compound & case & theory & remark & computed mean energy of the majority-spin impurity band in the gap (above the valence band edge) [eV] & computed bottom of the majority-spin impurity band in the gap (above the valence band edge) [eV] & computed top of the majority-spin impurity band in the gap (above the valence band edge) [eV] & filling of the majority-spin impurity band in the gap [%] & share on Cl of the majority-spin impurity band in the gap [%] & share on Cl's neighbors of the majority-spin impurity band in the gap [%] \\
\hline
2H-MoS2 (P63/mmc) with Cl on 1% of the S sites (3.7×10²⁰ cm⁻³) & bulk layered crystal, periodic array of neutral dopants, at the undoped r2SCAN+rVV10 lattice, site symmetry m, no spin-orbit coupling & r²SCAN on r²SCAN+rVV10 geometries & not checked against measurements; another form is close in energy, and other methods may prefer it & 0.64 & 0.62 & 0.66 & 100 & 9 & 62 \\